DFT results

With DD-r²SCANH, we obtain for InAl<sub>5</sub>As<sub>4</sub>P<sub>2</sub> (P3m1) (at p = 2 GPa) a calculated min. direct gap of 2.730 eV and a median optical excitation energy of 5.507 eV.
With HSE06@PBE, we obtain for BaSrZr<sub>2</sub>O<sub>6</sub> (Amm2) (-2% equibiaxial strain in (100)) a calculated min. direct gap of 5.377 eV.
Calculations on CsLaCdCl<sub>6</sub> (P312) with r²SCAN0 yield a calculated min. direct gap of 6.657 eV.
Calculations on AuVF<sub>6</sub> (R-3) (uniaxial strain ε = +1% along [0001]) with M05-2X yield a calculated min. direct gap of 5.139 eV.
With DD-r²SCANH, we obtain for CaMgTi<sub>4</sub>O<sub>10</sub> (Amm2) (uniaxial strain ε = +0.5% along [001]) a calculated min. direct gap of 6.161 eV.
With r²SCAN+rVV10, we obtain for Pt5PdS12 (C2/m) (+0.8% uniaxial strain along [100]) a calculated min. direct gap of 0.875 eV.
With GW (G0W0 from PBE), we obtain for Cu<sub>2</sub>ZnCdGa<sub>2</sub>S<sub>6</sub> (P1) (-1.2% equibiaxial strain in (001)) a calculated min. direct gap of 1.084 eV.
With HSE12s, we obtain for CdHg<sub>2</sub>S<sub>2</sub>Se (R3m) (-2.25% biaxial strain in (0001), no Poisson relaxation) a calculated min. direct gap of 0.789 eV.
With hybrid DFT (HSE06), we obtain for BaSr<sub>2</sub>Zn<sub>3</sub>O<sub>6</sub> (C2) a calculated min. direct gap of 3.821 eV and a harmonic average of the effective mass of holes over crystal directions of 1.897 m₀.
Calculations on CH<sub>2</sub>ClI (Pna2<sub>1</sub>) (at p = 4 GPa) with HSE06+D3(BJ) yield a calculated min. direct gap of 4.015 eV and a harmonic average of the effective mass of holes over crystal directions of 1.272 m₀.
With hybrid DFT (HSE06), we obtain for Ag<sub>3</sub>SO<sub>4</sub>F (P-43m) (-3.6% biaxial strain in (001), no Poisson relaxation) a calculated min. direct gap of 3.782 eV, a harmonic average of the effective mass of holes over crystal directions of 1.210 m₀, a strain-induced change in total energy of 18.12 meV atom⁻¹ and an average in-plane stress (tensile positive) of -5.676 GPa.
Calculations on ZnGa3AsTe4 (P1) with DFT-PBEsol yield a calculated min. direct gap of 0.651 eV.
Calculations on K<sub>3</sub>GaP<sub>2</sub> (C2/c) with hybrid DFT (HSE06) yield a calculated min. direct gap of 2.129 eV.
Calculations on AlGa3Te3Se (Cm) (-0.5% biaxial strain in the (001) plane) with PBE0 yield a calculated min. direct gap of 2.247 eV.
Calculations on In<sub>5</sub>SbSe<sub>9</sub> (P31m) with r²SCAN+D4 yield a calculated min. direct gap of 1.219 eV.
With DFT-PBEsol, we obtain for Ga<sub>3</sub>In<sub>4</sub>As<sub>4</sub>Sb<sub>3</sub> (R3m) (at p = 6 GPa) (remark: doubtful: the gap is so narrow that the bands may be crossed or inverted) a calculated min. direct gap of 0.142 eV.
With M05, we obtain for Mg<sub>6</sub>Te<sub>5</sub>Se (C2/m) (sheared by +3.6% between the [001] and [010] axes) a calculated min. direct gap of 2.056 eV.
With DFT (LDA), we obtain for Sn<sub>3</sub>As<sub>4</sub> (P-43m) (at p = 1 GPa) a calculated min. direct gap of 0.715 eV.
Calculations on AsS (P-3m1) with OFR2 yield a calculated min. direct gap of 0.163 eV.
Calculations on Ca<sub>2</sub>ZrO<sub>2</sub>Se<sub>2</sub> (I4/mmm) with DFT-PBEsol yield a calculated min. direct gap of 1.776 eV.
With vdW-DF3-opt2, we obtain for C<sub>2</sub>H<sub>6</sub>Cl<sub>5</sub>TaTe (Cmc2<sub>1</sub>) a calculated min. direct gap of 1.845 eV.
Calculations on Ag<sub>3</sub>AlGa<sub>2</sub>S<sub>6</sub> (P31c) (+2.4% [11-20] uniaxial strain, lateral dimensions fixed) with hybrid DFT (HSE06) yield a calculated min. direct gap of 2.218 eV.
Calculations on Na3Ba3As2Bi (P-62m) (at 3 GPa) with DD-r²SCANH yield a calculated min. direct gap of 1.550 eV.
With hybrid DFT (HSE06), we obtain for InScZnO<sub>4</sub> (R3m) a calculated min. direct gap of 3.446 eV.